Simulation summary

monoclinic ZrO₂, complex of Hf incorporated on the Zr sublattice and Cl incorporated on the O sublattice (Hf_Zr–Cl_O), charge 0, spin 1/2, on the O site with 3 Zr at a mean 2.09 Å, about C1 symmetry
functional: HSE
net spin on all the Cl atoms: 0.01 electrons
net spin on all the Hf atoms: 0.00 electrons
net spin on all the O atoms: 0.28 electrons
net spin on all the Zr atoms: 0.71 electrons